Ti<sub>2</sub>N<sub>2</sub>IBr (Cmcm) was studied in r²SCAN+D4, where its computed Kane energy at the minimum direct band gap equals 0.23 eV.
Within r²SCAN, for the best-conducting or the mean polarisation, PdGa (Pm-3m) is found to have a ħω_p of the lowest plasmon (most conductive polarisation or polarisation average) of 13.32 eV.
In the lab, InSe (R3m) shows a formation enthalpy of -118 kJ/mol (rhombohedral, 298 K). Within HSE06+D3, InSe (R3m) is found to have a formation energy per atom of -0.6 eV per atom.
Within r²SCAN+rVV10, Rb<sub>2</sub>Au<sub>3</sub>SiAs (R3m) is found to have a formation energy per atom of -0.4 eV per atom.
LaWN<sub>3</sub> (Pna2<sub>1</sub>) (temperature: 300) was studied in Boltzmann equation in PET-MAD, on a structure that the potential relaxed and DFT didn't, where its mean lattice thermal conductivity κ<sub>L</sub> at 300 K (BTE, machine learning potential) equals 3.75 W/m·K, its BTE-calculated κ<sub>latt</sub> in the direction of easiest heat flow at 300 K (ML interatomic potential) equals 4.56 W/m·K, its κ<sub>L</sub> along the lowest-κ direction at 300 K (MLIP, BTE) equals 2.60 W/m·K, its lattice thermal conductivity anisotropy ratio κ<sub>max</sub>/κ<sub>min</sub> at 300 K (BTE, machine-learned potential) equals 1.76, its MLIP-BTE average κ<sub>lat</sub> at 300 K with no isotope scattering equals 3.76 W/m·K and its mode-averaged relative phonon linewidth ⟨Γ/ω⟩ (MLFF + BTE, 300 K) equals 2.6 %.
Within HSE06, CuAuS (Cmme) is found to have a computed energy gap of 2.6 eV.
Within optB86b-vdW, AgMgInCl<sub>6</sub> (P312) is found to have a cell volume per atom of 24 Å^3/atom.
Within r²SCAN+rVV10, Hf<sub>2</sub>NbIn (P4/mmm) is found to have a formation energy per atom of -0.2 eV per atom.
BiSeCl (Pnma) was studied in HSE06, where its computed E<sub>g</sub> (direct) equals 2.54 eV.
WSb<sub>2</sub>O<sub>7</sub> (Pc) was studied in r²SCAN, where its theoretical density equals 7.04 g/cm³, its decomposition energy (negative if stable) equals 39 meV atom⁻¹ and its cohesive energy of the solid equals 5.08 eV per atom.
Tl<sub>2</sub>Se<sub>2</sub>Br (I4/mmm) was studied in r²SCAN+rVV10, where its cell volume per atom equals 29 Å^3/atom.
TcAlSi (P4/nmm) was studied in r²SCAN+rVV10, where its electron effective mass for density of states calculations equals 1.65 m₀, its effective electron mass m<sub>n</sub>* in the direction of lowest mass equals 0.44 m₀, its heaviest principal electron mass equals 0.79 m₀, its splitting between the lowest and next conduction bands at the conduction band minimum equals 1.85 eV, its DOS effective mass m<sub>d</sub>* for holes equals 1.39 m₀ and its smallest principal effective mass of holes equals 0.38 m₀.
Within r²SCAN, ZnPtO3 (R-3) is found to have an electron Fröhlich coupling constant α of 1.41, a Fröhlich polaron binding energy for electrons of 68.2 meV, a dimensionless Fröhlich parameter α (holes) of 1.71, a large-polaron binding energy E<sub>p</sub> (holes) of 81.1 meV, an average energy of the polar LO modes of 47 meV and an optical dielectric constant entering the Fröhlich polaron model of 6.67.
Na<sub>2</sub>BeSiO<sub>4</sub> (I-4) was studied in r²SCAN, where its theoretical density equals 2.91 g/cm³, its decomposition energy (negative if stable) equals 10 meV atom⁻¹ and its cohesive energy of the solid equals 5.42 eV per atom.
Within r²SCAN, of the electrons alone, at long wavelengths, NaBiZn<sub>2</sub>Te<sub>4</sub> (P-3m1) is found to have a n<sub>max</sub> − n<sub>min</sub> of 0.585 and a refractive index (RI) of 3.174.
CaLaSi<sub>4</sub> (P6/mmm) was studied in r²SCAN, where its formation energy per atom equals -0.5 eV per atom.
Nb<sub>3</sub>Au<sub>2</sub> (I4/mmm) was studied in r²SCAN, where its solar absorptance of a flat surface equals 42 %, its plasmonic quality factor −ε<sub>1</sub>/ε<sub>2</sub> at 633 nm equals 0.00, its reflectivity at 633 nm equals 54 % and its daylight transmission through a film of thickness 10 nm equals 15 %.
Within r²SCAN, LiCa3Ag2Pb3 (P-6m2) is found to have a net spin moment of 0.0 μB/atom.
Within evGW0 from r²SCAN, BaCaPBr (R3m) is found to have an E<sub>g</sub>^dir (evGW₀) of 2.98 eV.
Ba<sub>2</sub>CdAs<sub>2</sub> (Cmc2<sub>1</sub>) (start: r²SCAN) was studied in GW (G0W0 from r²SCAN), where its computed energy gap equals 1.2 eV.
Within isotropic Eliashberg theory in PBEsol, LiPb<sub>3</sub> (Pm-3m) is found to have an isotropic Eliashberg T<sub>c</sub> of 4.7 K.
Within r²SCAN with independent particles and r²SCAN's gap, where absorption reaches 1 per μm, KSnGeH (P3m1) is found to have an absorption onset (α = 1 μm⁻¹) of 0.83 eV.
Within r²SCAN, from the Fermi surface, Sc<sub>3</sub>Zr<sub>2</sub>Si<sub>3</sub> (P6<sub>3</sub>/mcm) is found to have an average plasma frequency of 2.78 eV.
CaBeAs<sub>2</sub> (P4/nmm) was studied in r²SCAN+rVV10, where its net spin moment equals 0.0 μB/atom.